DFT results

PBEsol on r2SCAN geometries gives Fe on Ti's site in Ti2N (P42/mnm) a magnetic moment of Fe of 1.44 μB.

RPBE//r2SCAN+rVV10 gives the etch step *ZrF3 + HF(g) → *ZrF3-F + H (on 1 F) (HF splitting its H-F bond; once the site has reacted with 3 HF) on bare monoclinic ZrO2(001) (1.07 nm² cell) (remark: not checked against measurements; other bonds change too; the product isn't quite the equation's; the surface is metastable, as it has a lower form) a reverse barrier of 0.43 eV.

r²SCAN gives F at the Σ19 (116)[1-10] symmetric tilt grain boundary in bcc W (most stable site, one solute atom per 0.62 nm²) a shortest F-W distance from the solute of 2.20 Å, a Bader charge of the F solute of -0.83 e and a Voronoi volume of the F solute of 15.0 Å³.

r2SCAN+rVV10 predicts that a Cl atom (bonded to Ti; one of 3 alike) of intact adsorbed TiCl4 on surface-fluorinated (-111)-oriented monoclinic HfO2 (fluorine areal density 18.3 nm⁻²) (surface concentration Γ = 0.76 nm⁻²) (remark: the surface is metastable, as it has a lower form; partly dissociated, with a bond stretched by over 18%; a bond of the surface opens) has a bond length Cl-Ti of 2.18 Å and a height above the adsorbate-free surface's top heavy atom of 2.9 Å.

PBE0-D3(BJ)/SMD//B3LYP-D4 predicts that the silicon nitride wet-etch step in which aqueous F⁻ with NH4⁺ breaks the Si-N bond of the model cluster Si(NH2)2(OH)-N(SiH3)2 (3 additional explicit water molecules, 1 M preassociated etchant, associative pathway) (remark: this method missed its lab check) has a Gibbs energy of the reactant complex relative to the separated reactants (25 °C) of 2.9 kJ/mol, a Gibbs energy of the first transition state relative to the separated reactants (Si-F forms, 25 °C) of 50.0 kJ/mol, a Gibbs energy of the first intermediate relative to the separated reactants (adduct, 25 °C) of -1.8 kJ/mol, a Gibbs energy of the second transition state relative to the separated reactants (H transfer, 25 °C) of 33.5 kJ/mol, a Gibbs energy of the second intermediate relative to the separated reactants (adduct, 25 °C) of 23.5 kJ/mol and a Gibbs energy of the third transition state relative to the separated reactants (Si-O forms and H transfer, 25 °C) of 52.0 kJ/mol.

HSE predicts that Ta replacing Al (TaAl) in cubic Al8 As7 Sb1 (F-43m, No. 216) (ordered alloy, 16e Wyckoff site, 4-fold As coordination, average bond length 2.48 Å, chemical potentials of the pure elements) (remark: a hybrid suits this metal reservoir poorly; not checked against measurements) has a formation energy with Fermi level in mid gap of 2.70 eV, a most stable charge with Fermi level in mid gap of 0.00 e, a formation energy with Fermi level at valence band top (charge +2) of 1.83 eV, a formation energy with Fermi level at valence band top (charge +1) of 1.99 eV and a formation energy with Fermi level at valence band top (charge 0) of 2.70 eV.

r²SCAN predicts that Re replacing Ga (ReGa) in β-gallia (Ga site with O coordination number 6 and average bond distance 2.00 Å, supercell moment 1 μB for charge +3, 2 μB for charge +2) (remark: the host also self-traps holes; such barriers missed their lab check, and real ones can be far lower) has a classical capture barrier from the configuration-coordinate curves (hole capture at charge +2) of 0.04 eV and a Marcus capture barrier (hole capture at charge +2) of 0.04 eV.

r2SCAN+rVV10 on rescaled rev-vdW-DF2 geometries predicts that N diffusion into the Si/Ti-terminated TiSi(210) surface (axes b < c < a, the most weakly bound atom of an adsorbed layer of 5.1 N atoms/nm² (5 per cell), with the others left on the surface, from its most stable site on the surface to that up to 2.15 Å deep) (remark: not checked against measurements) has an overall barrier (without zero-point energy) of 1.22 eV.